| crystal | symmetry | method | result |
|---|---|---|---|
| ordered Mg₀.₂Hg₀.₈S₀.₆Te₀.₄ | R3m, #160 | r2SCAN+rVV10 | volume 28.8 Å³/atom |
| NbSb | P2₁3, #198 | WC | volume 19.6 Å³/atom |
| Mn3Ge | Fm-3m | HISS | volume 16.7 Å³/atom |
| MgScZr2 | Pmm2 | DFT-PBEsol | energy of formation 0.02 eV/atom |